DFT results

crystal & symmetry & system & functional & remark & result \\
\hline
TiTaN$_{2}$ & I4$_{1}$/amd & palladium dopant on a nitrogen site (PdN), chemically ordered alloy & optB86b-vdW on r2SCAN geometries & not checked against measurements & solution energy of Pd relative to bulk Pd and N$_{2}$ 5.99 eV \\
tetragonal GeO$_{2}$ & - & phosphorus dopant on an oxygen site (PO) & DD-RSH-CAM & an unsure finite-size correction; the host's gap may be too wide; this method missed its lab check & charge-state transition level (7+/5+) referenced to the VBM 2.22 eV; charge-state transition level (7+/5+) under the CBM 2.98 eV \\
aqueous conversion of [MoO(C6H5O7)(H2O)2] (distorted octahedral, doublet, ligand bound by 1 alcohol O and 2 carboxyl O, protonated at carboxyl O) to [MoO(C6H6O7)(OH)(H2O)] (octahedral, doublet, ligand bound by 1 alcohol OH and 2 carboxyl O, protonated at carboxyl O and coordinated alcohol O) & - & balanced by liquid water; ligand, in any protonation state: citrate & r2SCAN-D4/SMD//B3LYP-D4 with no outer waters & not checked against measurements & standard ΔG at 25 °C -0.2 kJ/mol \\
gaseous Ti2(thd)2(OiPr)6 in the saturated vapor over solid Ti2(thd)2(OiPr)6 & - & molecular crystal, space group P-1, 1 formula unit per primitive cell, hypothetical structure derived from the Hf analogue, idealized ordered version of a disordered crystal & rev-vdW-DF2 & this method missed its lab check on differences between like compounds; melting and decomposition are ignored; this method overstates metal-organics' vapor pressures, on average over tenfold; a very soft mode may overstate the entropy and pressure; this functional's sublimation energies depend on the pseudopotentials & amount fraction at the temperature at which the equilibrium vapour pressure is 1 Torr 6.9e-06 \\